Zr4SnC2As (P-6m2) / LDA / calculated band-gap energy: 0.00 eV
ZrTiC2 (P4/mmm) / r2SCAN+D3(BJ)-ATM / c-axis resistivity scaling figure of merit (ρ0λ): 26.49 10⁻¹⁶ Ω m²
YLa₂Al (P4mm) / rMS-RPBEl / electronic DOS in a window of about ±0.2 eV centered on the Fermi energy: 1.081 states/eV per atom / average Fermi velocity: 2.869 10⁵ m/s
AsSI (C2/m) / r2SCAN+D3(BJ) / formation enthalpy: -0.33 eV/atom
Zn₃MgSe₂Te₂ (P3m1), (0001) in-plane biaxial strain of -2.4% / HSE06 / calculated Eg (direct): 1.592 eV / strain energy Es: 9.775 meV atom⁻¹ / mean biaxial stress (tension positive): -2.495 GPa
Cs2LiScCl6 (P-3m1), on the lattice of Cs2LiAlCl6 / WC / calculated Eg (direct): 3.847 eV
AgCoBa₂C (P4/mmm), P = 6 GPa / vdW-DF2 / lowest Γ-point phonon frequency excluding acoustic modes (imaginary reported as negative): 36.22 cm⁻¹
Sr₃Ba₃Se₂Te₄ (C2) / PBEsol / static dielectric constant ε0: 14.9
W₂AlC₂ (Immm) / PBEsol / incompressibility: 259 GPa
Al₂In₂CaBaTe₈ (P422) / r2SCAN+D4 / volume per atom: 35.2 Å³/atom
Fe₂MgO₃ (C2/m), P = 4.5 GPa / r²SCAN (remark: not the ground state) / volume per atom: 9.4 Å³/atom
Ga₂Al₃N₄P (Imm2) / PBEsol / longitudinal acoustic velocity (polycrystalline average): 8.187 km/s / transverse acoustic velocity vT in polycrystalline form: 4.645 km/s / θD from the mean sound velocity: 666.7 K
Nb₃TaAs₄O₄ (Cm) / r²SCAN / ρ_calc: 5.664 g cm⁻³ / ⟨dNN⟩: 2.073 Å / lattice parameter a: 18.33 Å / b lattice parameter: 3.863 Å / unit cell dimension c: 7.232 Å / lattice parameter β (conventional cell): 109.5 degrees
Zr₆CN₅ (P3̄m1) / r2SCAN+SOC / formation enthalpy: -1.81 eV/atom
Ta3Zr2CN4 (P3m1) / PBEsol / volume per atom: 11.3 Å³/atom
Al₄Cu₄Mo₃V (I4mm) / r²SCAN / electronic DOS in a window of about ±0.4 eV centered on the Fermi energy: 0.442 states/eV per atom